First-principles data

formula & space group & system & theory & remark & result & experiment \\
\hline
Ca4NPTe & Cmcm, No. 63 & - & DFT-PBEsol & - & mean electron mass 0.31 electron masses & - \\
TaWN & P31m, No. 157 & - & DFT-PBEsol & without LO-TO splitting & top optical phonon 670 cm⁻¹ & - \\
Sr2IrRuFe2Ge4 & C222, No. 21 & - & LDA+SOC & - & density of states within about 0.2 eV of the Fermi level 0.847 states/eV per atom; largest spin moment on one atom 0.911 μB; largest orbital moment on one atom, in size 0.019 μB & - \\
ordered Ga0.5Al0.5N & P-4m2, No. 115 & - & DFT-PBEsol & - & volume 10.9 Å³ per atom & - \\
AgBC4P4 & P-43m, No. 215 & - & AM05 & doubtful: it includes the strain energy of another functional's geometry & energy of formation 1.05 eV per atom & - \\
Ga3Al2P3As2 & Imm2, No. 44 & - & MACE-MPA-0 (machine-learned potential) & - & lowest optical phonon at the zone centre (negative if imaginary) 66.62 cm⁻¹ & - \\
chalcopyrite AgGaS2 & I-42d & - & DFT-r2SCAN & - & lattice constant a 5.756 Å; lattice constant c 10.39 Å; density 4.663 g/cm³; mean distance to the nearest neighbour 2.354 Å & a = 5.755, c = 10.28 Å (chalcopyrite, 298 K), density 4.72 g/cm³ (chalcopyrite, X-ray) \\
Ge2Bi2S5 & P-3m1, No. 164 & - & r2SCAN+rVV10 & - & lattice constant a 3.924 Å; lattice constant c 15.66 Å; density 5.752 g/cm³; mean distance to the nearest neighbour 2.712 Å & - \\
NiAuAgIn & I-4m2, No. 119 & - & r2SCAN+rVV10 & - & energy of formation -0.04 eV per atom & - \\
lithium niobite (LiNbO2) & - & +2% biaxial strain in the (10-10) plane & DFT-HSE06 & - & lowest optical phonon at the zone centre (negative if imaginary) 57.25 cm⁻¹ & - \\
WCu2 & P6/mmm & on the lattice of TiCu2 & BEEF-vdW & - & lowest optical phonon at the zone centre (negative if imaginary) 55.95 cm⁻¹ & - \\
Zr3SSeTe4 & P3m1, No. 156 & +2% biaxial strain in the (0001) plane, other dimensions held & r2SCAN+rVV10 & without LO-TO splitting & top optical phonon 271 cm⁻¹ & - \\
AuAgIn & P4/nmm, No. 129 & - & PET-OMat-S (machine-learned potential) & - & elastic constant C44 14.73 GPa; Poisson's ratio (Hill average) 0.446 & - \\
Cs4Sn3PbSb4 & P3m1, No. 156 & -2.4% biaxial strain in the (10-10) plane, other dimensions held & DFT-PBEsol & - & energy relative to the unstrained cell 8.002 meV/atom; mean in-plane stress, positive in tension -1.412 GPa & - \\
ScCuO2 & C2/m, No. 12 & - & DFT-HSE06 & - & calculated band gap 3.67 eV & ScCuO2 (phase not stated): optical gap 3.3 eV \\
BaSrNi2O6 & Fm-3m, No. 225 & - & DFT-HSE06 & - & largest spin moment on one atom 1.157 μB & - \\
CaTiF5 & C2/c, No. 15 & - & evGW@r2SCAN & - & calculated band gap 7.29 eV & - \\
WPt2Cu & Pmmm, No. 47 & - & DFT-PBEsol & without LO-TO splitting & top optical phonon 204 cm⁻¹ & - \\
Cu5Si & R32, No. 155 & on the lattice of Cu5Ge & DFT-r2SCAN & - & density of states within about 0.2 eV of the Fermi level 0.285 states/eV per atom & - \\
CsLiSnBr4Cl2 & C2, No. 5 & - & DFT-PBEsol & - & volume 34.8 Å³ per atom & - \\
HgGe2Sn2Te5 & Imm2, No. 44 & - & DFT-HSE06 & - & calculated band gap 0.00 eV & - \\
LiNbOsPb & F-43m, No. 216 & - & M11 & - & calculated smallest direct gap 5.937 eV & - \\
ZrRuCoSi2 & I-4m2 & - & r2SCAN-L & - & density of states within about 0.2 eV of the Fermi level 0.482 states/eV per atom & - \\
Y4N2O3 & C2/m & - & DFT-r2SCAN & - & energy of formation -2.83 eV per atom & - \\